DFT results

The (110) surface of Ti4Fe in I4/m (15.0 Å film) was studied in HSE06, where its calculated band gap equals 0.0 eV.
Within M06-HF, Sc₂SbAsO₈ in P1̄ is found to have a calculated band gap of 11.7 eV.